GaN(10-10), with one NH2 on each top Ga and one H on each top N, reaction NH2* + HCOOH → O2CH* + NH3 (surface group's replacement), 0.99 nm² cell by r2SCAN+rVV10 (remark: the saddle covers only a later part of the step; charges from the smooth valence density) -> QTAIM charge on the reacting Ga atom at the transition state 1.70 e, QTAIM charge on the reacting N atom at the transition state -1.33 e, QTAIM charge on the reacting O atom at the transition state -1.28 e, QTAIM charge on the reacting H atom at the transition state 0.45 e
otherwise clean GaAs(110), reaction PH3(g) + Cl* → PH2* + HCl(g) (exchange with a surface group; the molecule's H atom bonds to the surface group's Cl atom, and the rest of the molecule stays on the surface) at a surface Ga atom, a neighbouring As bears H, 1.35 nm² cell by r2SCAN+rVV10 -> q_Bader of the reacting Ga atom at the TS 0.78 e, q_Bader of the reacting Cl atom at the TS -0.47 e, q_Bader of the reacting P atom at the TS 0.73 e, q_Bader of the reacting H atom at the TS 0.32 e
otherwise adsorbate-free GaP(001) in the 2×4 mixed-dimer structure, reaction AsH3(g) + CH3* → AsH2* + CH4(g) (exchange with a surface group; the molecule's H atom bonds to the surface group's C atom, and the rest of the molecule stays on the surface) at a surface Ga atom, adjacent P-H group, surface supercell of 2.36 nm² by r2SCAN+rVV10 -> q_Bader of the reacting Ga atom at the TS 0.58 e, q_Bader of the reacting C atom at the TS -0.41 e, q_Bader of the reacting As atom at the TS 0.30 e, q_Bader of the reacting H atom at the TS 0.16 e